bare monoclinic HfO2(-111), C atom (bonded to 3 H and N; C-N 1.45 Å; one of 7 alike) of intact adsorbed Zr(NMe2)4, coverage 0.76 per nm² by PBEsol ΔSCF on r2SCAN+rVV10 geometries (remark: its lab check passed, but had no case like this) → EB(C 1s) (adsorbate-free surface E_vac = 0, calibrated to one experimental line) 290.60 eV